Simulation summary

Formula  Space group  System  Method  Result
AuInTe2  I-42d  -  PBEsol+D3  formation energy -0.03 eV/atom
Bi2 Na1 O6 Ta1  R3, No. 146  (10-10) plane strained biaxially by -1.5%  SevenNet-l3i5 (machine-learned potential)  volume 14.8 Å³/atom
Al1 Ga1 Rh2 Y1  Fmm2, No. 42  -  r²SCAN  theoretical band gap 0.00 eV
Al3NP2  P3m1  -  EV93  hole mass (harmonic mean over directions) 0.412 m_e